Y6Ir5Ga7 (space group P63/mcm), 193Ir Mössbauer spectrum / r2SCAN meta-GGA / mean isomer shift δ with respect to metallic iridium 0.25 mm/s
Ba2Ir3CuSn4 (space group P-4m2), 193Ir Mössbauer spectrum / r2SCAN meta-GGA / mean isomer shift δ with respect to metallic iridium 0.12 mm/s
Ba2NiIr3O12 (space group C2/m), 193Ir Mössbauer spectrum / r2SCAN meta-GGA / mean isomer shift δ with respect to metallic iridium 0.42 mm/s
Y6Ir2Ga (space group Immm), 193Ir Mössbauer spectrum / r2SCAN meta-GGA / mean isomer shift δ with respect to metallic iridium 2.39 mm/s
Ir3Mg (space group #44), recoil-free γ-ray resonance absorption by iridium-193 / r2SCAN meta-GGA / mean isomer shift δ with respect to metallic iridium 0.29 mm/s
Al4Ir5Mg (space group #123), recoil-free γ-ray resonance absorption by iridium-193 / r2SCAN meta-GGA / mean isomer shift δ with respect to metallic iridium -0.42 mm/s
GaIr3Y4 (space group #25), recoil-free γ-ray resonance absorption by iridium-193 / r2SCAN meta-GGA / mean isomer shift δ with respect to metallic iridium 1.88 mm/s
BaIr2GaSi (space group P4/nmm), 193Ir Mössbauer spectrum / r2SCAN meta-GGA / mean isomer shift δ with respect to metallic iridium 0.55 mm/s
Ir4NiMo5 (space group #123), recoil-free γ-ray resonance absorption by iridium-193 / r2SCAN meta-GGA / mean isomer shift δ with respect to metallic iridium 1.03 mm/s
MgTa2Ir3 (space group P4/mmm), 193Ir Mössbauer spectrum / r2SCAN meta-GGA / mean isomer shift δ with respect to metallic iridium 0.80 mm/s
Ir3Hf2Sc (space group #123), recoil-free γ-ray resonance absorption by iridium-193 / r2SCAN meta-GGA / mean isomer shift δ with respect to metallic iridium 1.13 mm/s
Ga2Ir2NiCoTi2 (space group #115), recoil-free γ-ray resonance absorption by iridium-193 / r2SCAN meta-GGA / mean isomer shift δ with respect to metallic iridium 0.93 mm/s
ZnIr4Nb5 (space group #123), recoil-free γ-ray resonance absorption by iridium-193 / r2SCAN meta-GGA / mean isomer shift δ with respect to metallic iridium 1.11 mm/s
Ca2NbIr4Ge3 (space group P-4m2), 193Ir Mössbauer spectrum / r2SCAN meta-GGA / mean isomer shift δ with respect to metallic iridium 0.44 mm/s
ZnIr3La2As4 (space group #115), recoil-free γ-ray resonance absorption by iridium-193 / r2SCAN meta-GGA / mean isomer shift δ with respect to metallic iridium -0.28 mm/s
Pd2Ir3La2B4 (space group #69), recoil-free γ-ray resonance absorption by iridium-193 / r2SCAN meta-GGA / mean isomer shift δ with respect to metallic iridium 0.79 mm/s
skutterudite Ge3Ir2S3, recoil-free γ-ray resonance absorption by iridium-193 / r2SCAN meta-GGA / mean isomer shift δ with respect to metallic iridium -0.20 mm/s
Ir12YB6 (space group #166), recoil-free γ-ray resonance absorption by iridium-193 / r2SCAN meta-GGA / mean isomer shift δ with respect to metallic iridium -0.33 mm/s
Ga5Ir6Ti (space group #71), recoil-free γ-ray resonance absorption by iridium-193 / r2SCAN meta-GGA / mean isomer shift δ with respect to metallic iridium -0.69 mm/s
Ir3CaBa4O12 (space group #12), recoil-free γ-ray resonance absorption by iridium-193 / r2SCAN meta-GGA / mean isomer shift δ with respect to metallic iridium -0.21 mm/s
Ga5Ir6Co (space group #71), recoil-free γ-ray resonance absorption by iridium-193 / r2SCAN meta-GGA / mean isomer shift δ with respect to metallic iridium -1.13 mm/s
Ir4Ca3Ge4 (space group #71), recoil-free γ-ray resonance absorption by iridium-193 / r2SCAN meta-GGA / mean isomer shift δ with respect to metallic iridium 0.22 mm/s
Ir6FeCr2 (space group #69), recoil-free γ-ray resonance absorption by iridium-193 / r2SCAN meta-GGA / mean isomer shift δ with respect to metallic iridium 0.59 mm/s
Ga3Ir5 (space group #65), recoil-free γ-ray resonance absorption by iridium-193 / r2SCAN meta-GGA / mean isomer shift δ with respect to metallic iridium -0.74 mm/s